Simulation summary

We ran hybrid DFT (HSE06) on a Ga atom occupying a Cu lattice site (Ga_Cu) in stannite-type Cu2ZnSnSe4 (1 in every 10 substituted) and found that its computed gap between the highest occupied and lowest unoccupied levels is 0.000 eV.

We ran DFT (PBEsol) on monoclinic CsK11Ga12H12 (cesium potassium gallium hydride) [C2/m] (mid pair) and found that its computed gap between the highest occupied and lowest unoccupied levels is 0.000 eV.

When a substitutional Se dopant (Se_P) (site 4 of 4) in orthorhombic P [Amm2] (1 in every 24 substituted) is calculated with r²SCAN+rVV10, the computed gap between the highest occupied and lowest unoccupied levels is 0.000 eV.

We ran MS1 on monoclinic As3 Nb4 P3 Ta2 [C2] and found that its computed gap between the highest occupied and lowest unoccupied levels is 0.000 eV.

When a Pd atom occupying a Cd lattice site (Pd_Cd) in tetragonal CdAs2 (cadmium arsenide) [I4122] (1 in every 16 substituted) is calculated with vdW-DF3-opt2, the computed gap between the highest occupied and lowest unoccupied levels is 0.063 eV.

When Sb substituting for Se in chalcopyrite CuInSe2 [I-42d] (1 in 16) is calculated with DFT (r2SCAN), the computed gap between the highest occupied and lowest unoccupied levels is 0.000 eV.

When Ca4In8O15N [P1] is calculated with DFT (r2SCAN), the computed gap between the highest occupied and lowest unoccupied levels is 1.022 eV.

We ran r²SCAN+D3(BJ) on a Sn atom occupying an In lattice site (Sn_In) in rhombohedral Ge1 In1 Te1 [R-3m] (1 in every 8 substituted) and found that its computed gap between the highest occupied and lowest unoccupied levels is 0.000 eV.

When Y substituting for Nb in B-Nb2O5 [C2/c] (1 in 8) is calculated with hybrid DFT (HSE06), the computed gap between the highest occupied and lowest unoccupied levels is 0.480 eV, the total spin magnetic moment of the cell is 2 μ_B and the largest atomic spin magnetic moment is 0.687 μ_B.

We ran hybrid DFT (HSE06) on Er substituting for In in zinc-blende InP [F-43m] (1 in 16) and found that its computed gap between the highest occupied and lowest unoccupied levels is 1.557 eV, its total spin magnetic moment of the cell is 3 μ_B and its largest atomic spin magnetic moment is 3.017 μ_B.

When a P atom occupying an O lattice site (P_O) in orthorhombic Cl1 H2 Li1 O1 [Pmma] (1 in every 8 substituted) is calculated with DD-RSH-CAM, the computed gap between the highest occupied and lowest unoccupied levels is 5.006 eV, the total spin magnetic moment of the cell is 1 μ_B and the largest atomic spin magnetic moment is 0.125 μ_B.

When a neutral Cl vacancy (V_Cl) in trigonal Ca1 Cl6 Cs1 Sb1 [P312] (simulation box of 27 atoms) is calculated with AM05, the computed gap between the highest occupied and lowest unoccupied levels is 0.840 eV.

We ran DFT (r2SCAN) on neutral interstitial Sr (Sr_i) in trigonal Mn1 O6 Sr1 Te1 [P312] (simulation box of 27 atoms) and found that its computed gap between the highest occupied and lowest unoccupied levels is 1.053 eV.

We ran hybrid DFT (HSE06) on a Ga atom occupying a Cd lattice site (Ga_Cd) in chalcopyrite CdSnAs2 [I-42d] (1 in every 8 substituted) and found that its computed gap between the highest occupied and lowest unoccupied levels is 0.000 eV.

We ran B3PW91 on SnGe6Si [Amm2] and found that its computed gap between the highest occupied and lowest unoccupied levels is 0.118 eV.

We ran DFT (PBEsol) on a Bi atom occupying a Sb lattice site (Bi_Sb) (next to 1 Al and 3 In) in triclinic Al1 As4 In5 Sb2 [P1] (1 in every 4 substituted) and found that its computed gap between the highest occupied and lowest unoccupied levels is 0.000 eV.

When a Cr atom occupying an In lattice site (Cr_In) (site 1 of 2) in epsilon-InSe (25% Cr substitution) is calculated with hybrid DFT (HSE06) (remark: doubtful: the moment doesn't fit the electron count, so bands are partly filled on this k-mesh), the computed gap between the highest occupied and lowest unoccupied levels is 0.000 eV, the total spin magnetic moment of the cell is 3.875 μ_B and the largest atomic spin magnetic moment is 3.531 μ_B.

When rhombohedral Al3 Ga4 P3 Sb4 [R3m] is calculated with r²SCAN+D3(BJ), the computed gap between the highest occupied and lowest unoccupied levels is 0.000 eV.

When orthorhombic As4 Cd2 Ge1 [Pnma] is calculated with PBEsol+D3, the computed gap between the highest occupied and lowest unoccupied levels is 0.108 eV.

When an O atom occupying a N lattice site (O_N) (site 2 of 4) in rhombohedral Sc7AlN8 (scandium aluminum nitride) [R-3m] (12.5% O substitution) is calculated with DFT-LDA, the computed gap between the highest occupied and lowest unoccupied levels is 0.000 eV.

When a substitutional Cu dopant (Cu_Te) in trigonal Te [P3121] (1 in every 27 substituted) is calculated with PBEsol+D3(BJ), the computed gap between the highest occupied and lowest unoccupied levels is 0.000 eV.

When a neutral Ge-on-Cd antisite defect (Ge_Cd) in chalcopyrite CdGeAs2 [I-42d] (simulation box of 32 atoms) is calculated with DFT-LDA, the computed gap between the highest occupied and lowest unoccupied levels is 0.000 eV.

We ran hybrid DFT (HSE06) on a Ca atom occupying a Cu lattice site (Ca_Cu) in stannite Cu2CdSnS4 (1 in every 8 substituted) and found that its computed gap between the highest occupied and lowest unoccupied levels is 0.000 eV.

When a Ge atom occupying an As lattice site (Ge_As) (site 3 of 4) in triclinic In6GaAs7 (indium gallium arsenide) [P1] (1 in every 14 substituted) is calculated with vdW-DF, the computed gap between the highest occupied and lowest unoccupied levels is 0.000 eV.